Zn_i in alpha-Si3N4 was studied in HSE06 (remark: a lower state may be missing; this method missed its lab check on levels), where its no-phonon line energy for electron trapping by the defect in charge state +2 equals 3.39 eV, its dFC (electron capture, initial charge state +2) equals 1.05 eV, its mean phonon energy Eph for capture of an electron by the +2 charge state equals 65 meV, its lower bound on the HR factor for electron capture at charge +2 equals 16.1, its classical CC-diagram barrier to nonradiative electron trapping by a defect of charge +2 equals 1.31 eV and its emission peak energy for radiative electron capture in charge state +2 equals 2.34 eV.
Within r2SCAN with HSE06 band edges, Ge_Zr in ZrHfO4 (P-1) (an ordered alloy) is found to have an E_ZPL (hole capture, initial charge -2) of 3.52 eV, a lattice relaxation energy for hole capture by the -2 charge state of 1.08 eV, an average phonon energy ⟨ħω⟩ for hole trapping at a defect of charge -2 of 65 meV, a lower-bound Huang-Rhys factor for capture of a hole by the defect with charge -2 of 16.7, a classical barrier ΔEb for non-radiative hole capture in the -2 charge state of 1.38 eV and a full width at half maximum of the emission band at 300 K for hole capture at charge -2 of 0.68 eV.
Ga_Ge in alpha-GeSe (Pnma) was studied in r2SCAN+rVV10 with HSE06 band edges (remark: a charge may not be stable; this method missed its lab check on levels), where its no-phonon line energy for electron trapping by the defect in charge state 0 equals 0.91 eV, its dFC (electron capture, initial charge state 0) equals 0.34 eV, its mean phonon energy Eph for capture of an electron by the 0 charge state equals 21 meV, its lower bound on the HR factor for electron capture at charge 0 equals 16.1, its classical CC-diagram barrier to nonradiative electron trapping by a defect of charge 0 equals 0.24 eV and its FWHM at 300 K of the luminescence from electron capture by a centre of charge 0 equals 0.32 eV.
Within r2SCAN with HSE06 band edges + a polaron self-interaction correction, H_i in fluorite CeO2 (remark: a charge may not be stable; not checked against measurements) is found to have an E_ZPL (hole capture, initial charge 0) of 3.11 eV, a lattice relaxation energy for hole capture by the 0 charge state of 0.51 eV, an average phonon energy ⟨ħω⟩ for hole trapping at a defect of charge 0 of 64 meV, a lower-bound Huang-Rhys factor for capture of a hole by the defect with charge 0 of 8.0, a classical barrier ΔEb for non-radiative hole capture in the 0 charge state of 3.30 eV and a full width at half maximum of the emission band at 300 K for hole capture at charge 0 of 0.46 eV.
Cu_Ti in rhombohedral TiBaO3 was studied in r2SCAN with HSE06 band edges (remark: this method missed its lab check on levels), where its no-phonon line energy for electron trapping by the defect in charge state -1 equals 2.37 eV, its dFC (electron capture, initial charge state -1) equals 0.80 eV, its mean phonon energy Eph for capture of an electron by the -1 charge state equals 74 meV, its lower bound on the HR factor for electron capture at charge -1 equals 10.8, its classical CC-diagram barrier to nonradiative electron trapping by a defect of charge -1 equals 0.76 eV and its FWHM at 300 K of the luminescence from electron capture by a centre of charge -1 equals 0.61 eV.
Within DD-RSH-CAM, Ce_Si in sinoite (Si2ON2) (remark: not checked against measurements) is found to have an E_ZPL (hole capture, initial charge -1) of 4.38 eV, a lattice relaxation energy for hole capture by the -1 charge state of 1.28 eV, an average phonon energy ⟨ħω⟩ for hole trapping at a defect of charge -1 of 85 meV, a classical barrier ΔEb for non-radiative hole capture in the -1 charge state of 1.89 eV, an emission peak energy for radiative hole capture in charge state -1 of 3.11 eV and a full width at half maximum of the emission band at 300 K for hole capture at charge -1 of 0.80 eV.
Within r2SCAN with HSE06 band edges, K_i in A-La2O3 (remark: a lower state may be missing) is found to have an E_ZPL (hole capture, initial charge 0) of 4.96 eV, a lattice relaxation energy for hole capture by the 0 charge state of 0.73 eV, an average phonon energy ⟨ħω⟩ for hole trapping at a defect of charge 0 of 50 meV, a lower-bound Huang-Rhys factor for capture of a hole by the defect with charge 0 of 14.5, a classical barrier ΔEb for non-radiative hole capture in the 0 charge state of 6.15 eV and a full width at half maximum of the emission band at 300 K for hole capture at charge 0 of 0.52 eV.
Within HSE06, Sc_Ge in GeSi3 (P-4m2) (an ordered alloy) (remark: a charge may not be stable; this method missed its lab check on levels) is found to have a no-phonon line energy for electron trapping by the defect in charge state 0 of 0.67 eV, a dFC (electron capture, initial charge state 0) of 0.18 eV, a mean phonon energy Eph for capture of an electron by the 0 charge state of 27 meV, a lower bound on the HR factor for electron capture at charge 0 of 6.8, a classical CC-diagram barrier to nonradiative electron trapping by a defect of charge 0 of 0.32 eV and an emission peak energy for radiative electron capture in charge state 0 of 0.49 eV.
Within r2SCAN with HSE06 band edges, Pd_i in ZrO2 (Pca21) (remark: a lower state may be missing) is found to have an E_ZPL (hole capture, initial charge 0) of 2.82 eV, a lattice relaxation energy for hole capture by the 0 charge state of 1.44 eV, an average phonon energy ⟨ħω⟩ for hole trapping at a defect of charge 0 of 42 meV, a lower-bound Huang-Rhys factor for capture of a hole by the defect with charge 0 of 34.7, a classical barrier ΔEb for non-radiative hole capture in the 0 charge state of 0.33 eV and a full width at half maximum of the emission band at 300 K for hole capture at charge 0 of 0.71 eV.
Within DD-RSH-CAM, Ti_Mo in 2H-MoTe2 (remark: this method missed its lab check on levels) is found to have an E_ZPL (hole capture, initial charge -2) of 0.69 eV, a lattice relaxation energy for hole capture by the -2 charge state of 0.07 eV, an emission peak energy for radiative hole capture in charge state -2 of 0.62 eV and a full width at half maximum of the emission band at 300 K for hole capture at charge -2 of 0.14 eV.
Within r2SCAN with HSE06 band edges, Cl_i in wurtzite AlN (P63mc) (remark: a lower state may be missing; not converged with the cell's size) is found to have an E_ZPL (hole capture, initial charge -1) of 3.15 eV, a lattice relaxation energy for hole capture by the -1 charge state of 1.00 eV, an average phonon energy ⟨ħω⟩ for hole trapping at a defect of charge -1 of 70 meV, a lower-bound Huang-Rhys factor for capture of a hole by the defect with charge -1 of 14.4, a classical barrier ΔEb for non-radiative hole capture in the -1 charge state of 1.15 eV and a full width at half maximum of the emission band at 300 K for hole capture at charge -1 of 0.66 eV.
C_i in 2H-MoSe2 (P63/mmc) was studied in DD-RSH-CAM (remark: a lower state may be missing; a charge may not be stable; this method missed its lab check on levels), where its E_ZPL (hole capture, initial charge -1) equals 0.82 eV, its lattice relaxation energy for hole capture by the -1 charge state equals 0.50 eV, its average phonon energy ⟨ħω⟩ for hole trapping at a defect of charge -1 equals 21 meV, its lower-bound Huang-Rhys factor for capture of a hole by the defect with charge -1 equals 24.3 and its classical barrier ΔEb for non-radiative hole capture in the -1 charge state equals 0.05 eV.
N_C in diamond (C) was studied in HSE06 (remark: this method missed its lab check on levels), where its E_ZPL (hole capture, initial charge 0) equals 3.45 eV, its lattice relaxation energy for hole capture by the 0 charge state equals 1.36 eV, its average phonon energy ⟨ħω⟩ for hole trapping at a defect of charge 0 equals 72 meV, its lower-bound Huang-Rhys factor for capture of a hole by the defect with charge 0 equals 18.9, its classical barrier ΔEb for non-radiative hole capture in the 0 charge state equals 0.80 eV and its emission peak energy for radiative hole capture in charge state 0 equals 2.09 eV.
Sn_P in B3 AlP was studied in r2SCAN with HSE06 band edges (remark: this method missed its lab check on levels), where its E_ZPL (hole capture, initial charge -1) equals 1.33 eV, its lattice relaxation energy for hole capture by the -1 charge state equals 0.27 eV, its average phonon energy ⟨ħω⟩ for hole trapping at a defect of charge -1 equals 42 meV, its lower-bound Huang-Rhys factor for capture of a hole by the defect with charge -1 equals 6.3, its classical barrier ΔEb for non-radiative hole capture in the -1 charge state equals 1.07 eV and its full width at half maximum of the emission band at 300 K for hole capture at charge -1 equals 0.30 eV.
Ge_Se in 2H-WSe2 (P63/mmc) was studied in DD-RSH-CAM, where its no-phonon line energy for electron trapping by the defect in charge state 0 equals 1.01 eV, its dFC (electron capture, initial charge state 0) equals 0.31 eV, its mean phonon energy Eph for capture of an electron by the 0 charge state equals 21 meV, its lower bound on the HR factor for electron capture at charge 0 equals 14.6, its classical CC-diagram barrier to nonradiative electron trapping by a defect of charge 0 equals 0.39 eV and its emission peak energy for radiative electron capture in charge state 0 equals 0.70 eV.
Re_Si in Si-I was studied in r2SCAN with HSE06 band edges, where its no-phonon line energy for electron trapping by the defect in charge state 0 equals 0.66 eV.